When the band of the Si-H stretch of SiH bonded to three Si (the lower in wavenumber of 2 such; one mode per cell) at the reacting site after the step SiH3CH3(g) → SiH3* + CH3* (at two bonded surface atoms (bare Si and bare Si)) on otherwise hydrogen-covered silicon (110) face (1.3 nm² cell) is calculated with GGA-PBEsol (remark: the product may have lower forms), the mean bond distance of the stretching bonds is 1.510 Å.
We ran rev-vdW-DF2//r2SCAN+rVV10 on the etch step *Ni + *Br → NiBr(g) (the Ni is an adatom, and takes Br from the terrace) on Ni(111) with 1.2 Br per nm² on its terrace (0.83 nm² cell) (remark: not checked against measurements; its electronic state is in doubt; the open-shell product is less sure) and found that its effective barrier including desorption, defined as the largest rise from any state to a later state is 3.51 eV.
When Si replacing one Ge atom in isolated 1L puckered GeS is calculated with r2SCAN+rVV10 + SOC (remark: one charge is never the lowest in HSE06 (negative U); such values missed their lab check), the charge-state transition level (0/−) referenced to the VBM is 2.25 eV, the charge-state transition level (0/−) under the CBM is -0.29 eV and the Fermi-level position of the 0/-1 charge-state transition, with the vacuum level as zero is -3.09 eV.
We ran r²SCAN on N on O's site next to Sr on Hf's site in monoclinic HfO2 in P21/c (charge +3, on the O site with 3 Hf at 2.04 to 2.14 Å) (remark: such values missed their lab check, which had only other elements) and found that its Hf 4f binding energy shift relative to defect-free bulk in the initial-state approximation (single atom 2.7 Å from the defect centre) is 0.92 eV, its Hf 4f binding energy shift relative to defect-free bulk in the initial-state approximation (single atom 3.6 Å from the defect centre) is 0.79 eV and its Hf 4f binding energy shift relative to defect-free bulk in the initial-state approximation (single atom 3.7 Å from the defect centre) is 0.62 eV.
We ran RPBE on r2SCAN geometries on Ru on Ir's site in IrSi in Pnma (rich limits set by the pure elements or spontaneous vacancies, ignoring other compounds) (remark: not checked against measurements) and found that its solution energy of Ru under Ir-rich conditions, relative to bulk Ru is 0.35 eV and its solution energy of Ru under Si-rich conditions, relative to bulk Ru is -0.97 eV.
We ran HSE on polar orthorhombic (Pca21) Hf0.5Zr0.5O2 with Sr on 3.12% of the cation sites, compensating vacancies on 1.56% of the O sites and uncompensated vacancies on 1.56% of the O sites (stress-free, one quasi-random Zr16Hf15SrO62 cell) (remark: not checked against measurements) and found that its direction-averaged clamped-strain static permittivity is 24.5, its one third of the trace of the optical dielectric tensor is 4.66, its low-frequency dielectric constant along [100], the long axis, at constant strain is 22.3, its κ along b (static, fixed strain) is 25.1 and its ε33^S (static, polar axis c) is 26.0.
We ran LDA on antipolar orthorhombic (Pbca) HfO2 with Ce on 12.5% of the cation sites (clamped to the polar phase's (111) plane at +2% biaxial strain, in its own lowest orientation, one quasi-random Hf28Ce4O64 cell) (remark: not checked against measurements) and found that its energy relative to the polar o-phase (Pca2_1) film is 0.7 meV per formula unit.
When an O vacancy near the interface of ZrO2/SiO2 on Si(001) (2.8 Å into the amorphous ZrO2 from interface 3, the second interface of SiO2 with ZrO2, at a site bonded to 4 Zr) is calculated with TASK (remark: one site in one model; shallow levels aren't counted; the defect moves or rebonds away from this site; a lower structure may be missing), the equilibrium trap charge state with EF at Ev of Si is 2 e and the q at EF = E_CBM of Si is 0.00 e.
When Ru(C2H5)Cl(CO)3 adsorbed on Al/Ru-terminated RuAl(110) is calculated with rev-vdW-DF2 (remark: this method missed its lab check; a ligand is bound by another atom than usual), the formation energy relative to Ru(s), CH4(g), H2O(g), HCl(g) and H2(g) is 2.81 eV.
When one Ne atom in glassy Zr2Al2O7 (at one cell's lowest site, centred 2.14 Å from the nearest atom of the undisturbed glass, closest contact Ne to O 2.36 Å) is calculated with r2SCAN on r2SCAN+rVV10 geometries (remark: not checked against measurements; a learned potential made the glass), the E_sol (vs. free gas, < 0 if bound) is 1.04 eV.
When Fe incorporated on the Sc sublattice (Fe(Sc)) in bixbyite scandium oxide (on the 8a site with 6 O neighbours at a mean 2.12 Å) is calculated with HSE (remark: less sure for a partly filled d or f shell; a charge may not be stable; the carriers may be the host's own; the host's gap may be too narrow; this method missed its lab check), the charge-state transition level (3+/2+) referenced to the VBM is 0.17 eV and the charge-state transition level (3+/2+) under the CBM is 5.54 eV.
When Pt incorporated on the Si sublattice (Pt(Si)) in silicon carbodiimide nitride in Aea2 (with the pure elements as reservoirs) is calculated with rev-vdW-DF2 with HSE06 band edges (remark: not checked against measurements), the defect formation enthalpy with the Fermi energy at midgap is 7.00 eV and the most stable charge state with the Fermi level at midgap is -1 e.
We ran r²SCAN on the 16 O atoms (those within 4 Å of the defect) at an O vacancy with one H 2.2 Å away (charge -1; as H on metal; the missing O was bonded to 1 In, 1 Ga and 1 Zn; the metals nearest to the vacant site are In at 1.6 Å, Ga at 1.7 Å, Zn at 2.5 Å, Zn at 2.7 Å and Ga at 3.7 Å) in non-crystalline InGaZnO4 (remark: not checked against measurements; a learned potential made the glass; metals trap two of the electrons, and in HSE06 such forms are almost never as stable as charge +1; without the cell's charged background, about 0.2 eV higher per unit of positive charge) and found that its initial-state ⟨EB(defect) − EB(no defect)⟩ for the O 1s level of the same atoms is -0.18 eV.
We ran PBEsol on HSE06 geometries on a Ga dangling bond (backed by three N) with Si in place of the Ga (charge 0; 0.6 Å into the GaN from the interface at the Ga face (0001) of GaN; nearest its centre are Si at 0.0 Å, N at 1.9 Å and N at 1.9 Å) in a stack of SiO2 on the polar faces of GaN (remark: atoms' shifts narrowly missed their lab check; one small model of the interface) and found that its change in N 1s binding energy on introducing the defect (initial-state model, 2-atom average for the lower-valued of 2 kinds of site 1.9 Å from the defect centre) is 0.21 eV, its defect-induced N 1s XPS binding energy shift in the initial-state approximation for the one atom of the higher-valued of 2 types located 1.9 Å from the center of the defect is 0.25 eV, its initial-state contribution to the defect-induced Ga 2p binding-energy shift of an atom 3.0 Å from the defect's center is 0.12 eV, its change in Ga 2p binding energy on introducing the defect (initial-state model, 2-atom average for the lower-valued of 2 kinds of site 3.1 Å from the defect centre) is 0.12 eV, its average initial-state Ga 2p BE shift due to the defect for the 2 atoms in the higher-valued of 2 groups 3.1 Å from its center is 0.17 eV and its initial-state contribution to the defect-induced O 1s binding-energy shift of an atom 3.1 Å from the defect's center is 0.17 eV.
When a Zn atom (bonded to 5 O; 3.70 Å from the defect) at interstitial H (charge -1; as a hydroxyl; nearest metals Zn at 2.5 Å, Zn at 2.5 Å, Zn at 2.6 Å, Zn at 2.6 Å and Zn at 2.9 Å) in amorphous gallium-zinc oxide (1:5 Ga:Zn) is calculated with LAK on r2SCAN geometries (remark: such values missed their lab check; a learned potential made the glass; it may ionize in a larger cell; metals trap two of the electrons, and in HSE06 such forms are almost never as stable as charge +1; includes a lasting rearrangement of the glass), the ⁶⁷Zn C_Q is -35.7 MHz.
We ran PBEsol ΔSCF on r2SCAN+rVV10 geometries on a C atom (in C10H12HfLaO3; bonded to H, 2 C and La; one of 10 alike) of the adsorbed product of the step Hf-O-H* + LaCp3 → Hf-O-La(C5H5)2* + CpH (earlier: HfCl4 binds at O-H and loses Cl as HCl, then H2O replaces the grafted group's Cl with OH, releasing HCl (three times)) on α-cristobalite SiO2(101) with 4.9 single silanols per nm² (coverage 0.61 per nm²) (remark: not checked against measurements; the product may have lower forms; less sure, as electrons probably drifted into a level that the hole pulls down) and found that its core-level C 1s binding-energy shift (relative to C bonded to H, 2 C and La in gaseous LaCp3) is 0.04 eV.